First-principles data

[r²SCAN] nickel carbodiimide (P6_3/mmc): heat of formation = 0.04 eV atom⁻¹